Computed values

formula  symmetry  functional  volume [Å3/atom]
AlGa2N3  Cmc21  PET-OMAD-S (machine-learned potential)  11.1